First-principles data

a-InGaZnO₄ model prepared by cooling at 270 K/ps, O atom (bonded to 2 In and 2 Zn; 3.65 Å from the defect) at an O vacancy holding one H (charge +1; as H on metal; the missing O was bonded to 1 In and 3 Zn; nearest metals Zn at 1.9 Å, Zn at 1.9 Å, Zn at 2.3 Å, In at 2.4 Å and Ga at 3.6 Å) by r2SCAN meta-GGA (remark: not checked against measurements; a learned potential made the glass; without the cell's charged background, about 0.2 eV higher per unit of positive charge; with the core hole its sign may differ) => initial-state O 1s binding-energy shift (relative to its element's mean in the defect-free film) 0.33 eV, initial-state O 1s binding-energy shift (relative to the same atom without the defect) 0.25 eV